Computed values

We ran HSE06 hybrid DFT on Sr incorporated on the Hf sublattice next to the O vacancy in HZO (Pc, #7) (polar orthorhombic phase, Hf and Zr in alternate (001) planes, charge -1, spin 1/2, on the O site with 2 Hf and 1 Zr at a mean 2.11 Å, about C1 symmetry, nucleus: Zr with 7 O at 2.04 to 2.27 Å, 3.53 Å from the atom with the most spin) and found that its e²qQ/h (⁹¹Zr) is 21.7 MHz, its EFG asymmetry parameter η is 0.60, its integrated spin magnetization in the atom's Voronoi volume is 0.008 electrons, its N_s↑ − N_s↓ in the atom's PAW sphere is 0.003 electrons and its integrated d spin density inside the atomic PAW sphere is 0.005 electrons.